Simulation summary

When an O atom (bonded to 1 In, 1 Ga and 1 Zn; 2.80 Å from the defect) at interstitial H (charge +1; as a hydroxyl; nearest metals Zn at 2.2 Å, Ga at 2.3 Å, In at 2.4 Å, In at 2.6 Å and Zn at 2.7 Å) in InGaZnO4 in the amorphous phase is calculated with HSE06 on r²SCAN geometries (remark: such values missed their lab check; a learned potential made the glass), the ¹⁷O quadrupole coupling C_Q (eQV_zz/h) is 6.06 MHz.